Computed values

[r2SCAN on HSE06 geometries] wurtzite aluminum nitride, complex formed by Sc incorporated on the Al sublattice and Si incorporated on the Al sublattice (Sc_Al–Si_Al), charge 0, spin 1/2, about C1 symmetry, nucleus: N with 4 Al at 1.86 to 1.90 Å, 3.58 Å from the atom with the most spin: ¹⁴N quadrupole coupling constant e²qQ/h = -0.13 MHz, integrated spin magnetization in the atom's Voronoi volume = 0.062 electrons
[r2SCAN on HSE06 geometries] h-boron nitride in P6₃/mmc, complex formed by Mg incorporated on the B sublattice and H at an interstitial site (Mg_B–Hᵢ), at the measured lattice, charge -1, spin 1/2, about Cs symmetry, nucleus: N with 1 H at 1.02 Å, 2 B at 1.44 Å and 1 Mg at 2.17 Å, 3.69 Å from the atom with the most spin (remark: this charge is never the stable one): ¹⁴N quadrupole coupling constant e²qQ/h = -1.59 MHz, integrated spin magnetization in the atom's Voronoi volume = 0.029 electrons